Au2TiAl (Fm-3m), neutral Al vacancy, Al-rich; r2SCAN (remark: ends as Ti on Al's site beside a vacancy of Ti); defect formation energy 0.8 eV
orthorhombic Ga3PtRu2 (#65); r2SCAN; field gradient Vzz (Ru) 0.33 ×10²¹ V/m²; field gradient's asymmetry (Ru) 0.47; quadrupole coupling size (Ru) 3.68 MHz; highest NQR line (Ru) 1.06 MHz; field gradient Vzz (Pt) 15.6 ×10²¹ V/m²; field gradient's asymmetry (Pt) 0.44
triclinic AuI4KO12 (#1); r2SCAN; rms displacement along one axis at 298 K (K) 0.147 Å; rms displacement along one axis at 298 K (Au) 0.101 Å; rms displacement along one axis at 298 K (I) 0.108 Å; rms displacement along one axis at 298 K (O) 0.141 Å
ThFe2Ge2 (I4/mmm); r²SCAN+SOC; magnetic anisotropy constant 1.11 MJ/m³; magnetic anisotropy energy 0.31 meV per magnetic atom
trigonal Cl9Mn2PbTl3 (#164); r²SCAN+SOC; orbital moments (spins along c, Mn) 0.006 μB; orbital moments (spins along a, Mn) 0.006 μB
AgAu2Te4 (I41/a); r²SCAN+rVV10; field gradient Vzz (Au) 31.0 ×10²¹ V/m²; field gradient's asymmetry (Au) 0.06; quadrupole coupling size (Au) 410 MHz; highest NQR line (Au) 205 MHz
Sr2Bi2O2Se3 (C2/m), O on Se's site, site 4i at 0.37 0 0.29, in the growth that favours it most; r²SCAN with HSE06 band edges (remark: further charges may be stable); formation energy with Fermi level in mid gap 0.69 eV
monoclinic Cs2Hg2P2Se6 (#12); r²SCAN+rVV10; quadrupole coupling size (Hg) 438 MHz; highest NQR line (Hg) 219 MHz
triclinic GaInSr4 (#2); r2SCAN; quadrupole coupling size (Ga) 21.9 MHz; highest NQR line (Ga) 12.5 MHz
monoclinic Bi2Mg8Pt (#12); r2SCAN; field gradient Vzz (Pt) -12.1 ×10²¹ V/m²; field gradient's asymmetry (Pt) 0.55
magnetoplumbite-type strontium hexagallate, negative charge carriers (e⁻); HSE06; Seebeck coefficient at 900 K (doping 1e+18 per cm³) -477 μV/K; Seebeck coefficient at 900 K (doping 1e+19 per cm³) -282 μV/K; Seebeck coefficient at 900 K (doping 1e+20 per cm³) -112 μV/K
tetragonal Al2AuPdSr (#129), gold-197 Mössbauer spectra; r2SCAN; quadrupole splitting (Au) 0.12 mm/s; field gradient Vzz (Au) 1.09 ×10²¹ V/m²; field gradient's asymmetry (Au) 0.00
orthorhombic CuS2SeSrY (#63); GW (G₀W₀@r²SCAN); calculated least direct gap 2.67 eV; calculated band gap with spin-orbit coupling 2.55 eV; calculated least direct gap with spin-orbit coupling 2.66 eV
trigonal HfMn4Nb (#164); r²SCAN+SOC; orbital moments (spins along [2 4 −3], Hf) -0.013 μB; orbital moments (spins along [2 4 −3], Nb) 0.006 μB; orbital moments (spins along a, Hf) -0.019 μB; orbital moments (spins along a, Nb) -0.005 μB
orthorhombic barium hexafluorohafnate (#67), barium interstitial (Ba_i), in the growth that favours it most; r²SCAN with HSE06 band edges (remark: further charges may be stable); formation energy with Fermi level at valence band top (charge +1) -1.35 eV
marcasite-type FeSe2 (Pnnm), Se vacancy; HSE06; transition level above valence band (-1/-2) 1.25 eV; transition level below conduction band (-1/-2) 0.34 eV